First-principles data

DFT-r2SCAN gives the (101) facet of orthorhombic Ba2CoO4 in Pnma (remark: on (101), next to Ba and O) a barrier to splitting gaseous H2 in r2SCAN of 0.473 eV, a barrier to splitting adsorbed H2 in r2SCAN of 0.57 eV, a transition-state energy for splitting H2 in r2SCAN of 0.47 eV and an energy of H2's fragments side by side in r2SCAN of 0.13 eV.
DFT (LDA) gives the (111) facet of orthorhombic Ir2Si in Pnma a surface energy of 2.69 J/m².
DFT-HSE06 gives orthorhombic K2SiP2 in Ibam a calculated band gap of 1.97 eV.
DFT-r2SCAN predicts that neutral V_Ag in orthorhombic Ag2SiSe3 in Cmc2_1 has a change of the net moment by a vacancy of 0.00 μB.
DFT-r2SCAN gives rhombohedral La2Ni15Cu2 in R-3m a net moment of 0.36 μB per atom.
DFT-r2SCAN predicts that monoclinic WTc2P12 in C2/c has an energy of formation of -0.37 eV per atom.
DFT-PBEsol gives hexagonal LaZnGa in P6_3/mmc (compare: structure) a volume in PBEsol of 22.43 Å³ per atom and a formation energy in PBEsol of -0.524 eV per atom.
DFT-r2SCAN predicts that Sr3Fe2TeO9 in C2/m (elements: metals) has an energy of the cheapest swap of two unlike atoms of 1.69 eV.